Crystal  Symmetry  Case  Method  Distance from As to O (the nearest O) [Å]  Stretching force constant between As and O (the nearest O) [eV/Å²]  Distance from As to O (the 2nd nearest O) [Å]  Stretching force constant between As and O (the 2nd nearest O) [eV/Å²]  Distance from As to O (the 3rd nearest O) [Å]  Stretching force constant between As and O (the 3rd nearest O) [eV/Å²]
monoclinic HfO₂  P2₁/c  Asᵢ, charge state +3  r2SCAN meta-GGA  1.74  22.7  1.78  18.1  1.78  16.6